{"compound": "hexagonal gadolinium trihydroxide (11-20)", "method": "r²SCAN", "surface energy [J/m2]": 0.45}
{"compound": "Ta3Pd2 (001)", "space_group": "#139", "method": "r2SCAN+rVV10", "surface energy [J/m2]": 2.18}
{"compound": "YMoO3 (001)", "space_group": "#62", "method": "r2SCAN+U", "surface energy [J/m2]": 1.70}
{"compound": "HoIn3 (111)", "space_group": "#221", "method": "r²SCAN", "surface energy [J/m2]": 0.70}
{"compound": "Y2Ni2Al (013)", "space_group": "#71", "system": "treated as non-magnetic", "method": "r²SCAN", "surface energy [J/m2]": 1.40}
{"compound": "NaSc3Se4 (01-15)", "space_group": "#166", "method": "r²SCAN", "remark": "perhaps lowered by a distortion", "surface energy [J/m2]": 0.53}
{"compound": "La2RhAu", "space_group": "P21/m", "system": "(001) surface", "method": "r²SCAN", "surface energy [J/m2]": 0.91}
{"compound": "BaAg2GeS4 (100)", "space_group": "#121", "method": "r²SCAN", "surface energy [J/m2]": 0.36}
{"compound": "ZrSn2O6 (10-11)", "space_group": "#162", "method": "r²SCAN", "surface energy [J/m2]": 1.20}
{"compound": "CaLu2Co9", "space_group": "R-3m", "system": "(02-21) surface", "method": "r²SCAN", "surface energy [J/m2]": 1.83}
{"compound": "Mg2InAsN4 (010)", "space_group": "#31", "method": "r²SCAN", "surface energy [J/m2]": 1.35}
{"compound": "Mg6IrTl2 (0001)", "space_group": "#189", "method": "r²SCAN", "surface energy [J/m2]": 0.80}
{"compound": "TaNb", "space_group": "Pm-3m", "system": "(210) surface", "method": "r²SCAN", "surface energy [J/m2]": 2.55}
{"compound": "dialuminum triselenide (0001)", "space_group": "#166", "method": "r2SCAN+rVV10", "surface energy [J/m2]": 0.14}
{"compound": "Mg5Ga6", "space_group": "Cmmm", "system": "(111) surface", "method": "r²SCAN", "surface energy [J/m2]": 0.76}
{"compound": "Li2EuGeS4", "space_group": "I-42m", "system": "(001) surface", "method": "r²SCAN", "surface energy [J/m2]": 0.59}
{"compound": "Na2Sr2Ag15 (01-12)", "space_group": "#166", "method": "PBEsol", "surface energy [J/m2]": 0.83}
{"compound": "Sr2TmBiO6", "space_group": "P21/c", "system": "(11-3) surface", "method": "r²SCAN", "surface energy [J/m2]": 1.28}
{"compound": "Pd3S", "space_group": "Cmcm", "system": "(111) surface", "method": "r2SCAN+rVV10", "surface energy [J/m2]": 1.44}
{"compound": "Hf2Ta2C3 (10-17)", "space_group": "#166", "method": "LDA", "surface energy [J/m2]": 2.41}
{"compound": "NiMnP2O7 (110)", "space_group": "#5", "method": "r2SCAN+U", "surface energy [J/m2]": 0.61}
{"compound": "Zr3SnC (310)", "space_group": "#221", "method": "r²SCAN", "surface energy [J/m2]": 1.60}
{"compound": "Sb3Te2 (01-12)", "space_group": "#166", "method": "r2SCAN+rVV10", "surface energy [J/m2]": 0.29}
{"compound": "Ag2CdGeTe4 (110)", "space_group": "#82", "method": "r2SCAN+rVV10", "surface energy [J/m2]": 0.50}